| Crystal | Symmetry | Case | Functional | Remark | E_f [eV per atom] |
|---|---|---|---|---|---|
| ordered VNbS₂.₅Se₁.₅ | #6 | ferromagnetically ordered | SOGGA11 | doubtful: it includes the strain energy of another functional's geometry | -0.82 |
| LiScTiCoCu₂Al₃ | #6 | - | DFT-PBEsol | - | -0.33 |